Simulation summary

PET-OMat-S (machine-learned potential) run on W2Ir3Co3 in Pm, monoclinic finished: bulk modulus = 296 GPa
PET-OMAD-S (machine-learned potential) run on ordered Mg0.6Zn0.4S0.2Te0.8 in R3m, rhombohedral finished: bulk modulus = 41 GPa
r2SCAN meta-GGA run on Cr2Fe in P-3m1, trigonal finished: volume per atom = 11.3 Å^3/atom
r2SCAN meta-GGA run on MgPbSn2Se4 in P2/m, monoclinic, +3.6% [100]/[010] shear strain finished: average nearest-neighbor distance = 2.892 Å, d_min(Mg–first shell) = 2.822 Å, first-shell Mg bond distance (max.) = 2.917 Å